DFT results

| Formula | Symmetry | Case | Method | Remark | Result | measured |
|---|---|---|---|---|---|---|
| Te<sub>4</sub>Sb<sub>3</sub>AsSe<sub>2</sub> | Cm, no. 8 | - | r2SCAN+D3(BJ) | - | mass per unit volume 6.169 g/cm^3; mean nearest-neighbour (NN) spacing 2.890 angstrom; unit-cell edge length a 20.25 angstrom; b 4.135 angstrom; lattice constant c 7.177 angstrom; ∠(a, c) of the conventional cell 96.79 ° | - |
| ordered Ca<sub>2</sub>In<sub>0.5</sub>Ga<sub>2.5</sub>Si | Imm2, no. 44 | - | r2SCAN | - | mass per unit volume 4.071 g/cm^3; mean nearest-neighbour (NN) spacing 2.683 angstrom; unit-cell edge length a 4.222 angstrom; b 17.87 angstrom; lattice constant c 7.354 angstrom; avg. NN distance at the Ca site (12 neighbors) 3.313 angstrom | - |
| RuRh | P4/mmm | - | r2SCAN | - | mass per unit volume 12.40 g/cm^3; mean nearest-neighbour (NN) spacing 2.669 angstrom; average distance between Rh and its 12 nearest neighbours 2.683 angstrom; average distance between Ru and its 12 nearest neighbours 2.683 angstrom | - |
| Ga<sub>5</sub>N<sub>2</sub>AsSb<sub>2</sub> | R3m, no. 160 | - | PBEsol | - | mass per unit volume 5.781 g/cm^3; mean nearest-neighbour (NN) spacing 2.216 angstrom; unit-cell edge length a 3.794 angstrom; lattice constant c 48.05 angstrom; mean distance between the Ga site and its first-shell neighbors 2.314 angstrom | - |
| Sn<sub>3</sub>STe<sub>5</sub> | P3m1, no. 156 | - | rVV10 | - | mass per unit volume 6.123 g/cm^3; mean nearest-neighbour (NN) spacing 3.035 angstrom; unit-cell edge length a 4.352 angstrom; lattice constant c 16.97 angstrom; mean distance between the Sn site and its first-shell neighbors 3.047 angstrom | - |
| Mg<sub>6</sub>Tl<sub>2</sub>N (magnesium thallium nitride) | Fm-3m, no. 225 | - | r2SCAN | - | mass per unit volume 5.457 g/cm^3; mean nearest-neighbour (NN) spacing 2.373 angstrom; unit-cell edge length a 8.846 angstrom; avg. NN distance at the Tl site (12 neighbors) 3.128 angstrom | - |
| SbRh3 | Pm-3m | -2.4% biaxial strain in the (001) plane | r2SCAN | - | mass per unit volume 12.11 g/cm^3; mean nearest-neighbour (NN) spacing 2.709 angstrom; shortest Sb nearest-neighbour distance 2.709 angstrom; largest Sb–ligand distance in the first coordination shell 2.777 angstrom; ε<sub>zz</sub> (z normal to the (001) plane) 2.385 % | - |
| W<sub>3</sub>Al<sub>2</sub> intermetallic | P4/mbm, no. 127 | - | r2SCAN | - | mass per unit volume 13.30 g/cm^3; mean nearest-neighbour (NN) spacing 2.521 angstrom; unit-cell edge length a 6.719 angstrom; lattice constant c 3.348 angstrom; mean distance between the W site and its first-shell neighbors 2.611 angstrom | - |
| SrMgCu2 | R3m | - | r2SCAN | - | mass per unit volume 4.249 g/cm^3; mean nearest-neighbour (NN) spacing 2.719 angstrom; unit-cell edge length a 4.299 angstrom; lattice constant c 17.51 angstrom; avg. NN distance at the Cu site (6 neighbors) 2.584 angstrom | - |
| La<sub>7</sub>Al intermetallic | Fm-3m, no. 225 | - | r2SCAN | - | mass per unit volume 6.258 g/cm^3; mean nearest-neighbour (NN) spacing 3.606 angstrom; unit-cell edge length a 10.20 angstrom; avg. NN distance at the Al site (12 neighbors) 3.606 angstrom | - |
| ordered In<sub>0.625</sub>Ga<sub>0.375</sub>Sb | R3m, no. 160 | - | r2SCAN | - | mass per unit volume 5.553 g/cm^3; mean nearest-neighbour (NN) spacing 2.741 angstrom; unit-cell edge length a 4.526 angstrom; lattice constant c 88.85 angstrom; avg. NN distance at the Sb site (4 neighbors) 2.775 angstrom | - |
| YTaO<sub>4</sub> (yttrium tantalum oxide) | Cmc2<sub>1</sub>, no. 36 | - | r2SCAN | - | mass per unit volume 7.048 g/cm^3; mean nearest-neighbour (NN) spacing 1.996 angstrom; unit-cell edge length a 3.848 angstrom; b 15.12 angstrom; lattice constant c 5.410 angstrom; avg. NN distance at the Y site (9 neighbors) 2.572 angstrom | YTaO4 (phase not stated): density = 7.5 g/cm³ (Nb-activated phosphor) |
| CsLiHfF6 | P312 | - | r2SCAN | - | mass per unit volume 4.307 g/cm^3; mean nearest-neighbour (NN) spacing 2.120 angstrom; unit-cell edge length a 5.431 angstrom; lattice constant c 6.525 angstrom; avg. NN distance at the Hf site (6 neighbors) 2.004 angstrom | - |
| ordered Ru<sub>2</sub>NiAl<sub>1.5</sub>Ga<sub>1.5</sub> | I4/mmm, no. 139 | - | PBEsol | - | mass per unit volume 8.762 g/cm^3; mean nearest-neighbour (NN) spacing 2.538 angstrom; unit-cell edge length a 4.215 angstrom; lattice constant c 17.32 angstrom; average distance between Al and its 14 nearest neighbours 2.724 angstrom; average distance between Ga and its 14 nearest neighbours 2.724 angstrom | - |
| V<sub>2</sub>CN | P-6m2, no. 187 | - | r2SCAN | - | mass per unit volume 5.216 g/cm^3; mean nearest-neighbour (NN) spacing 1.968 angstrom; unit-cell edge length a 3.408 angstrom; lattice constant c 4.048 angstrom; avg. NN distance at the V site (4 neighbors) 1.982 angstrom | - |
| VCo<sub>5</sub> intermetallic | Cmmm, no. 65 | - | PBEsol | doubtful | mass per unit volume 9.121 g/cm^3; mean nearest-neighbour (NN) spacing 2.432 angstrom; unit-cell edge length a 3.465 angstrom; b 10.47 angstrom; lattice constant c 3.468 angstrom; avg. NN distance at the Co site (12 neighbors) 2.455 angstrom | - |